Simulation summary

Crystal  System  Functional  Remark  ⁶⁷Zn quadrupolar coupling constant C_Q [MHz]
amorphous InGaZnO4  Zn atom (bonded to 4 O; 2.64 Å from the defect) at an O vacancy (charge 0; the missing O was bonded to 1 Ga and 3 Zn; nearest metals Zn at 1.7 Å, Zn at 1.8 Å, Ga at 1.8 Å, Zn at 2.6 Å and In at 3.4 Å)  HSE06 on r²SCAN geometries  such values missed their lab check; a learned potential made the glass  -23.8